Simulation summary

Calculations on FeAgOF2 [Ima2] with r2SCAN+U yield an E_f of -1.7 eV atom⁻¹. With r2SCAN+rVV10, we obtain for NaPt4Be2As2 [P4/mmm] a net spin moment of 0.0 μ_B/atom. Calculations on Al3Fe2S7 [P1] with DFT-HSE06 yield a calculated minimum direct energy gap of 2.57 eV. With DFT-PBE, we obtain for Co3Mn3Si2 [Im-3m] a net spin moment of 0.0 μ_B/atom.